Computed values

Within r2SCAN, Fe2SnGe (space group P21212, orthorhombic) (remark: the magnetic order is undecided) is found to have a magnetic moment of 1.29 μB per atom.

Within r2SCAN+rVV10, LaZnSiSb (space group Imm2) is found to have a formation energy of -0.68 eV per atom.

Within r2SCAN+DMFT at 600 K with a fixed double counting, paramagnetic, CoNi3Si2 (space group P21/m) (double counting: fixed, bands: r2scan, kelvin: 600) is found to have a paramagnet's gap by DMFT of 0.0 eV, a mass enhancement by DMFT of 1.28, an electronic heat capacity coefficient γ by DMFT, per formula unit of 5.3 mJ/(mol K²), a paramagnet's largest lasting local moment along one axis by DMFT of 0.10 μB and a largest instantaneous local moment along one axis by DMFT of 1.32 μB.

Within PBEsol+DMFT at 600 K with a fixed double counting, paramagnetic, NbMn4Al8 (space group I4/mmm, tetragonal) (double counting: fixed, bands: pbesol, kelvin: 600) is found to have a paramagnet's gap by DMFT of 0.0 eV, a mass enhancement by DMFT of 2.82, an electronic heat capacity coefficient γ by DMFT, per formula unit of 77.7 mJ/(mol K²), a paramagnet's largest lasting local moment along one axis by DMFT of 1.53 μB and a largest instantaneous local moment along one axis by DMFT of 2.39 μB.

Within r2SCAN+U, AgFe2CrOF8 (space group Pnma, orthorhombic) is found to have a formation energy of -2.40 eV per atom.

Within PBEsol, Ti2Co3IrIn2 (space group Pn-3m, cubic) is found to have a formation energy of -0.33 eV per atom.

Within PBEsol, NiPd2 (space group Immm, orthorhombic) is found to have a density of 11.27 g/cm³ and a states at Fermi level of 1.64 per eV per atom.

Within r2SCAN+rVV10, In3P2 (space group Cmc21, orthorhombic) is found to have a volume of 25.9 Å³ per atom.